Computed values

Compound, Case, Theory, Remark, (+1/-1) charge transition level above the a-In2O3 VBM [eV]
interstitial H near the interface of amorphous HfO2 on amorphous In2O3, "2.3 Å into the amorphous In2O3 from interface 1, bonded to 1 O at charge +1, bonded to 2 In at charge -1", DFT-r2SCAN, one site in one model; one charge is only metastable; includes a wider rearrangement of the stack; its depth differs with its charge; the same calculation in HSE06 missed its lab check, 2.61